We ran r²SCAN+rVV10 on the reaction SiH4(g) + H* → SiH3* + H2(g) (exchange with a surface group; the molecule's Si atom gives one of its own H atoms to the leaving group, and takes the surface's) at a surface Si atom on 2×1 reconstructed (001) surface of 3C-SiC covered with H (lateral cell area of 1.52 nm²) and found that its Si-Si distance at the transition state (a bond that the reaction forms) is 3.76 Å, its Si-H distance at the transition state (a bond that the reaction forms) is 2.91 Å, its H-H distance at the transition state (a bond that the reaction forms) is 1.14 Å, its Si-H distance at the transition state (a bond that the reaction breaks, shortest of 3) is 1.49 Å, its Si-H distance at the transition state (a bond that the reaction breaks, longest of 3) is 1.65 Å and its lower bound on the transition state's imaginary frequency is 1039 cm-1.
We ran r²SCAN+rVV10 on the reaction Si2Cl6(g) → Si2Cl5* + Cl* (dissociative adsorption; Si2Cl5 goes to the Si rest atom and Cl to the Si adatom) at an adatom and the nearest rest atom (bare Si and bare Si) on clean Si(111)-2×2 with adatoms (1.54 nm² cell) and found that its Si-Si distance at the transition state (a bond that the reaction forms) is 2.97 Å, its Cl-Si distance at the transition state (a bond that the reaction forms) is 4.42 Å, its Si-Cl distance at the transition state (a bond that the reaction breaks) is 2.08 Å and its lower bound on the transition state's imaginary frequency is 47 cm-1.